Computed values

[r2SCAN+rVV10] InSiHSe4 (space group P21): formation energy per atom = -0.36 eV atom⁻¹